Sc6Al2O in Fm-3m, (111) surface, 20.2 Å film / r2SCAN+rVV10 / density of states within about 0.2 eV of the Fermi energy 1.081 states/eV per atom
Mg6Ir2Ag(0001) in P-3m1, 8.5 Å thick / optB86b-vdW / density of states within about 0.2 eV of the Fermi energy 0.372 states/eV per atom